First-principles data

In2PSb (C2/m) / PET-OMat-S (machine-learned potential) / lowest Γ-point phonon frequency excluding acoustic modes (imaginary reported as negative): 60.44 cm^-1
TaPt5 (C2/m) / MACE-MPA-0 (machine-learned potential) / lowest Γ-point phonon frequency excluding acoustic modes (imaginary reported as negative): 85.68 cm^-1
NbIr3 (Pm-3m), +1% uniaxial strain along [110] / HSE06 / lowest Γ-point phonon frequency excluding acoustic modes (imaginary reported as negative): 138.1 cm^-1
cubic caesium silver antimony chloride / PBEsol / lowest Γ-point phonon frequency excluding acoustic modes (imaginary reported as negative): 18.62 cm^-1
ZnHfN2 (I-42d) / r2SCAN / lowest Γ-point phonon frequency excluding acoustic modes (imaginary reported as negative): 136.5 cm^-1 / average lattice thermal conductivity at 300 K: 21.32 W m-1 K-1 / in-plane (⊥ c) lattice thermal conductivity at 300 K: 20.39 W m-1 K-1 / c-axis lattice thermal conductivity at 300 K: 23.18 W m-1 K-1 / isotropic average of the lattice thermal conductivity tensor at 300 K in the absence of isotopic disorder: 22.60 W m-1 K-1
Sc2GeS (I-42d) / PET-MAD-S 1.6 (machine-learned potential) / lowest Γ-point phonon frequency excluding acoustic modes (imaginary reported as negative): 16.61 cm^-1
Ga3AlP2Sb2 (R3m), +2.4% strain along the [11-20] axis, no transverse cell relaxation / PBEsol / lowest Γ-point phonon frequency excluding acoustic modes (imaginary reported as negative): 39.65 cm^-1
2H-zinc monosulfide / Stillinger-Weber (force field) / lowest Γ-point phonon frequency excluding acoustic modes (imaginary reported as negative): 84.93 cm^-1
RbLi2BN2 (I4/mmm) / PBEsol / lowest Γ-point phonon frequency excluding acoustic modes (imaginary reported as negative): 115.3 cm^-1 / average ε_∞: 3.776 / average lattice thermal conductivity at 300 K: 3.173 W m-1 K-1 / in-plane (⊥ c) lattice thermal conductivity at 300 K: 3.569 W m-1 K-1 / isotropic average of the lattice thermal conductivity tensor at 300 K in the absence of isotopic disorder: 3.196 W m-1 K-1 / directionally averaged long-wavelength refractive index: 1.943
Cs2PtF4Cl2 (I4/mmm) / r2SCAN / lowest Γ-point phonon frequency excluding acoustic modes (imaginary reported as negative): 35.19 cm^-1 / average ε_∞: 2.692 / directionally averaged long-wavelength refractive index: 1.641 / n_e − n_o: 0.159
Y4AgCd (P4/mmm) / MACE-MPA-0 (machine-learned potential) / lowest Γ-point phonon frequency excluding acoustic modes (imaginary reported as negative): 54.74 cm^-1
BiTeF (P3m1), uniaxial strain ε = +1.6% along [11-20] / LDA (remark: doubtful: it relaxed to a cell whose proportions differ from the given one's by over 8%) / lowest Γ-point phonon frequency excluding acoustic modes (imaginary reported as negative): 101.3 cm^-1
HfNi4Au (F-43m) / MACE-MPA-0 (machine-learned potential) / lowest Γ-point phonon frequency excluding acoustic modes (imaginary reported as negative): 103.5 cm^-1
NbAu (Cmme) / PBEsol / lowest Γ-point phonon frequency excluding acoustic modes (imaginary reported as negative): 41.90 cm^-1 / electron-phonon coupling strength λ: 0.453 / mean free path l_e of conduction electrons at 300 K: 8.018 nm
LuTaS4 (C2/c) / r2SCAN / lowest Γ-point phonon frequency excluding acoustic modes (imaginary reported as negative): 70.03 cm^-1
KTlI2 (R3m) / r2SCAN / lowest Γ-point phonon frequency excluding acoustic modes (imaginary reported as negative): 39.86 cm^-1 / average ε_∞: 3.665 / directionally averaged long-wavelength refractive index: 1.914 / n_e − n_o: -0.006
Mg2V2O7 (C2/m), -1.5% biaxial strain in the (100) plane, other dimensions held / r2SCAN / lowest Γ-point phonon frequency excluding acoustic modes (imaginary reported as negative): 65.53 cm^-1 / average ε_∞: 4.089 / directionally averaged long-wavelength refractive index: 2.022
ZrCo2P2 (P-3m1), P = 4.5 GPa / r2SCAN / lowest Γ-point phonon frequency excluding acoustic modes (imaginary reported as negative): 178.4 cm^-1
NaCdP (P63/mmc) / PET-OMAD-S (machine-learned potential) / lowest Γ-point phonon frequency excluding acoustic modes (imaginary reported as negative): -56.08 cm^-1
In5Al2AsSb6 (R3m) / PET-OMAD-S (machine-learned potential) / lowest Γ-point phonon frequency excluding acoustic modes (imaginary reported as negative): 22.65 cm^-1
aluminium antimonide (P6_3/mmc) / r2SCAN / lowest Γ-point phonon frequency excluding acoustic modes (imaginary reported as negative): 111.7 cm^-1
LiLaNI (R3m) / PET-OMAD-S+D3(BJ) (machine-learned potential) / lowest Γ-point phonon frequency excluding acoustic modes (imaginary reported as negative): 35.45 cm^-1
ordered Mg0.5Cd0.5Se (R3m) / PBEsol / lowest Γ-point phonon frequency excluding acoustic modes (imaginary reported as negative): 41.74 cm^-1 / average lattice thermal conductivity at 300 K: 6.893 W m-1 K-1 / in-plane (⊥ c) lattice thermal conductivity at 300 K: 7.441 W m-1 K-1 / isotropic average of the lattice thermal conductivity tensor at 300 K in the absence of isotopic disorder: 7.094 W m-1 K-1
tetragonal strontium hafnium oxide (I4/mcm), under biaxial strain of +2% in the (001) plane / r2SCAN / lowest Γ-point phonon frequency excluding acoustic modes (imaginary reported as negative): -100.5 cm^-1 / average ε_∞: 4.067 / directionally averaged long-wavelength refractive index: 2.017 / n_e − n_o: 0.028
aluminium orthovanadate (Cmcm) / PET-MAD-S 1.6 (machine-learned potential) / lowest Γ-point phonon frequency excluding acoustic modes (imaginary reported as negative): 181.2 cm^-1 / average lattice thermal conductivity at 300 K: 22.49 W m-1 K-1 / isotropic average of the lattice thermal conductivity tensor at 300 K in the absence of isotopic disorder: 22.52 W m-1 K-1
HfTaNbC3 (Imm2), uniaxial strain ε = -0.5% along [100] / r2SCAN / lowest Γ-point phonon frequency excluding acoustic modes (imaginary reported as negative): 132.6 cm^-1
ZnHg5S2Te4 (P3m1) / Stillinger-Weber (force field) / lowest Γ-point phonon frequency excluding acoustic modes (imaginary reported as negative): 20.09 cm^-1
CuNi5B6 (Cm) / r2SCAN / lowest Γ-point phonon frequency excluding acoustic modes (imaginary reported as negative): 157.1 cm^-1
In5GaAs3PSb2 (P1), under biaxial strain of +1.2% in the (010) plane / PBEsol / lowest Γ-point phonon frequency excluding acoustic modes (imaginary reported as negative): 40.10 cm^-1
Sc3RuCu2 (P4/mmm) / PBEsol / lowest Γ-point phonon frequency excluding acoustic modes (imaginary reported as negative): 98.48 cm^-1 / e-ph resistivity at 300 K (I ∥ ab): 15.88 μΩ-cm / c-axis ρ_e-ph at 300 K: 12.00 μΩ-cm / electron-phonon coupling strength λ: 0.302 / mean free path l_e of conduction electrons at 300 K: 7.481 nm
ScPd2Ga (P4/mmm) / PET-OMAD-S (machine-learned potential) / lowest Γ-point phonon frequency excluding acoustic modes (imaginary reported as negative): 90.81 cm^-1
Na7BiO6 (R3) / r2SCAN / lowest Γ-point phonon frequency excluding acoustic modes (imaginary reported as negative): 83.27 cm^-1 / average ε_∞: 3.219 / directionally averaged long-wavelength refractive index: 1.794